DFT results

| Crystal | Case | Functional | Remark | Hf 4f7/2 relative binding energy (substrate line set to zero) [eV] |
|---|---|---|---|---|
| surface-hydroxylated m-HfO₂(1̄11) (2.3 OH_t and 2.3 OH_br per nm²) | surface Hf atom (bonded to 6 O, and to O of the adsorbate; 1.9 Å below the adsorbate-free surface's top heavy atom; one of 2 alike) beside the adsorbed product of the step W(CO)6 → W(CO)5* + CO, adsorbate coverage of 0.76 per nm² | PBEsol ΔSCF on r2SCAN+rVV10 geometries | its lab check passed, but had no case like this; the product may have lower forms; less sure for a transition metal in a compound | 0.16 |